* Au2Ga5, (001) film, about 10 Å thick (on the ordered crystal's own axes): DFT (r2SCAN) WF 4.27 eV
* Al3Pd2Nb(101) surface [P4/mmm], 8.5 Å film: hybrid DFT (HSE06) WF 4.37 eV
* ZnZr4Hf(110) surface [P4/mmm], 8.9 Å film: r2SCAN+SOC WF 3.97 eV
* Pd4TaMg3(110) surface [P4/mmm], 10.3 Å film: DFT (PBEsol) WF 4.13 eV
* Sc5SeS5(010) surface [P-1], 5.5 Å film: DFT (PBEsol) WF 3.59 eV
* GaZn4Ba5(110) surface [P4/mmm], 11.3 Å film: DFT (PBEsol) WF 2.51 eV
* Ta3Al2 [P4/mbm], (100) surface, 10.4 Å film: HISS+SOC WF 4.27 eV
* In2La6N, (111)-oriented film, about 12 Å thick (on the ordered crystal's own axes), with Tl for the outermost In: DFT (r2SCAN) WF 2.96 eV
* In3PtSc4(110) surface [P4/mmm], 6.8 Å film: DFT (r2SCAN) WF 3.92 eV
* CuAgLa2, (110)-oriented film, about 8 Å thick, with Mg for the outermost Ag: DFT (r2SCAN) WF 3.22 eV
* Rh2CaGe2(100) surface [I4/mmm], 8.2 Å film: r2SCAN+rVV10 WF 4.22 eV
* BaScZn2 [P4/mmm], (110) surface, 10.0 Å film: DFT (r2SCAN) WF 2.67 eV